Formula & Symmetry & Theory & Result \\
\hline
Ba7BiS5 & Cmcm & r2SCAN+rVV10 & EFG V$_{zz}$ (Bi) -32.7 ×10²¹ V/m²; bismuth electric field gradient (EFG) asymmetry parameter 0.33; absolute value of the nuclear quadrupole coupling constant of bismuth 333 MHz; highest Bi NQR frequency 55.1 MHz \\
NbRh5Ge & P4/mmm & r2SCAN & EFG V$_{zz}$ (Nb) -2.18 ×10²¹ V/m²; niobium electric field gradient (EFG) asymmetry parameter 0.00; absolute value of the nuclear quadrupole coupling constant of niobium 16.8 MHz; highest Nb NQR frequency 2.81 MHz; EFG V$_{zz}$ (Ge) 2.40 ×10²¹ V/m²; germanium electric field gradient (EFG) asymmetry parameter 0.00 \\
samarium scandium silicide (SmScSi) & I4/mmm & r2SCAN & EFG V$_{zz}$ (Sc) 1.65 ×10²¹ V/m²; scandium electric field gradient (EFG) asymmetry parameter 0.97; absolute value of the nuclear quadrupole coupling constant of scandium 8.79 MHz; highest Sc NQR frequency 1.69 MHz; EFG V$_{zz}$ (Si) -0.35 ×10²¹ V/m²; silicon electric field gradient (EFG) asymmetry parameter 0.00 \\
Sc6RuGa5 & Cmmm & r2SCAN & EFG V$_{zz}$ (Ru) 2.40 ×10²¹ V/m²; ruthenium electric field gradient (EFG) asymmetry parameter 0.34; absolute value of the nuclear quadrupole coupling constant of ruthenium 26.7 MHz; highest Ru NQR frequency 7.84 MHz \\
Cd3Mn2Te5 & I-4m2 & r2SCAN+rVV10 & EFG V$_{zz}$ (Mn) 0.85 ×10²¹ V/m²; manganese electric field gradient (EFG) asymmetry parameter 0.02; absolute value of the nuclear quadrupole coupling constant of manganese 6.75 MHz; highest Mn NQR frequency 2.02 MHz \\
thallium neodymium selenide (TlNdSe$_2$) & R$\bar{3}$m & r2SCAN+rVV10 & EFG V$_{zz}$ (Tl) -4.83 ×10²¹ V/m²; thallium electric field gradient (EFG) asymmetry parameter 0.00; EFG V$_{zz}$ (Se) 2.21 ×10²¹ V/m²; selenium electric field gradient (EFG) asymmetry parameter 0.00 \\
K2CaAs2O7 & P21/c & r2SCAN & EFG V$_{zz}$ (Ca) -0.66 ×10²¹ V/m²; calcium electric field gradient (EFG) asymmetry parameter 0.70; absolute value of the nuclear quadrupole coupling constant of calcium 0.647 MHz; highest Ca NQR frequency 0.132 MHz \\
La$_4$Ag$_2$In$_5$ intermetallic & P2/m & r2SCAN & EFG V$_{zz}$ (Ag) 9.87 ×10²¹ V/m²; silver electric field gradient (EFG) asymmetry parameter 0.23 \\